First-principles data

Sc2InN3 (P-3m1); GW (G0W0@PBE); theoretical smallest direct gap: 3.099 eV